DFT results

DFT-r2SCAN predicts that LuRhPb (P-62m) has a D_calc of 12.85 g/cm³, an E_hull (compound itself excluded from the hull) of -21 meV per atom, an E_coh of 4.90 eV/atom and a density of states at the Fermi level of 0.56 per eV per atom.
DFT-PBE predicts that K4S4Ti (P-421c, no. 114) (no spin) has a volume of 30.8 Å³/atom.